According to DFT (PBEsol), Pb3HgVP4 in P-43m (at 4 GPa) has a volume of 25.0 Å³ per atom. At the PET-OMAD-S (machine-learned potential) level, InAlB2N4 in #160 shows an elastic constant C44 of 77.78 GPa and a Poisson's ratio (Hill average) of 0.366. According to r2SCAN meta-GGA, alpha-Ti (remark: doubtful) has a mean Fermi velocity of 2.949 10⁵ m/s. According to PET-OMat-S (machine-learned potential), Mn2Fe2PtNi5 intermetallic in #99 has a bulk modulus of 162 GPa.